Simulation summary

HgMn6Te7 in I-4m2 by r²SCAN => theoretical band gap E_g 0.55 eV